DFT results

According to MACE-MPA-0 (machine-learned potential), RuCuAl2 [P63mc] (remark: without LO-TO splitting) has a highest optical phonon frequency at Γ of 351 1/cm. According to DFT (LDA), rhombohedral GeSc2SeTe3 [R3m] has a calculated bandgap of 0.00 eV. At the DFT (LDA) level, hexagonal ScPd2Ga [P63/mmc] shows a DOS near E_F (about ±0.2 eV) of 0.618 states/eV per atom. According to DD-RSH-CAM, half-Heusler HfIrSb [F-43m] has a calculated bandgap of 1.61 eV. According to r2SCAN0, monoclinic ordered Zn0.5Cd0.5Se0.25Te0.75 [C2] (at the lattice parameters of Zn2Cd2STe3) has a calculated bandgap of 2.71 eV. According to DFT-HSE06, trigonal ordered Mg0.125Cd0.875S0.125Se0.875 [P3m1] ((0001)-plane biaxial strain: -1.5%) (remark: without LO-TO splitting) has a highest optical phonon frequency at Γ of 311 1/cm. According to DFT-HSE06, orthorhombic Al2BiSbO8 [Immm] has a calculated density of 6.711 g/cc, an average nearest-neighbor distance of 1.937 Å, a lattice parameter along the a axis of 6.153 Å, a lattice constant b of 6.356 Å, a unit-cell parameter c of 6.487 Å and a mean interatomic distance between bismuth and its 6 nearest neighbouring atoms of 2.063 Å. At the DFT-PBEsol level, tetragonal V3PdCu [I4mm] shows a calculated bandgap of 0.00 eV. According to SOGGA, rhombohedral ordered HgS0.2Se0.2Te0.6 [R3m] has a VRH shear modulus G of 13.39 GPa, a VRH Young's modulus of 36.70 GPa, a C11 of 69.33 GPa, a C12 of 37.32 GPa, a C13 of 33.34 GPa and a C33 of 77.40 GPa. At the DFT-r2SCAN level, Ca4Co4BCSi2 [C2/m] shows a mean atomic volume of 17.3 Å^3/atom. According to mBEEF, monoclinic Ag2HgSiS3Te [Cm] has an E_form of -0.33 eV atom⁻¹. At the rev-vdW-DF2 level, rhombohedral Pb3Bi2Se6 [R-3m] shows a m_h* (harmonic average over directions) of 0.157 m_e, a VRH shear modulus G of 24.74 GPa, a VRH Young's modulus of 61.83 GPa, a C11 of 81.45 GPa and a C12 of 22.61 GPa.